Computed values

Q: What does r²SCAN give for a neutral missing oxygen atom (3-fold site) in IrLi2Na2O4 in C2/m, #12 (27-atom cell)?
A: The average displacement of first-nearest-neighbor atoms away from the defect site is -0.073 Å and the maximum host-atom displacement is 0.136 Å.

Q: What does rVV10 give for GeO in Imm2?
A: The ΔEf is -1.24 eV/atom.
In the lab, GeO (phase not stated) shows a formation enthalpy of -261.9 kJ/mol, or -1.357 eV/atom (298 K).

Task: estimate the r²SCAN result for an antimony dopant on a molybdenum site in MoNTa in P4/nmm, #129 (25% Sb).
Answer: N(E) within ~0.4 eV of EF 0.370 states/eV per atom

Task: estimate the r²SCAN result for a neutral Se interstitial in Y4ZnSe3 in Pm-3m (32-atom cell, from the pure elements) (remark: doubtful: the k-mesh, or the interpolation on it, may be too coarse).
Answer: defect formation enthalpy ΔHf 0.18 eV

Q: What does HSE06 give for a film with its surfaces parallel to the (100) planes of BeTe3Zn2 (about 8 Å thick ({110} on the underlying cubic axes), with Se for the outermost Te)?
A: The valence band maximum below the vacuum level is 5.93 eV.

Q: What does LDA give for Ge substituting for Mo in 2H-MoTe2 in P63/mmc (1 in 8) (remark: doubtful: it includes the strain energy of another functional's geometry)?
A: The substitution energy is 3.04 eV.

Q: What does PBEsol give for ordered Si0.5Ge0.125Sn0.375 in Cm, #8?
A: The N(E) within ~0.4 eV of EF is 0.119 states/eV per atom.

Task: estimate the PET-OMat-S (machine-learned potential) result for InMnMoO6Sc in R3, #146.
Answer: G_VRH 45.29 GPa, VRH-averaged elastic modulus E 123.6 GPa, stiffness matrix element C11 242.5 GPa, stiffness matrix element C12 148.9 GPa, stiffness matrix element C13 108.6 GPa and stiffness matrix element C33 185.3 GPa

Q: What does HSE06 give for a neutral Ti-on-Mo antisite (site 1 of 3) in TiMo3C2N2 in P3m1 (32-atom cell, from the pure elements) (remark: doubtful: it includes the strain energy of another functional's geometry)?
A: The defect formation enthalpy ΔHf is -1.11 eV.

Task: estimate the HSE06 result for a scandium dopant on an yttrium site (15-fold site) in As3Y5 in P63/mcm, #193 (1 in 20).
Answer: N(E) within ~0.4 eV of EF 0.573 states/eV per atom

Q: What does vdW-DF-C09 give for the (101) surface of NiGe4 in P4/nbm (5.7 Å film)?
A: The N(E) within ~0.2 eV of EF is 0.407 states/eV per atom.

Task: estimate the mBJ result for Cu2ZrSe3 in P21/m.
Answer: calculated band gap 0.57 eV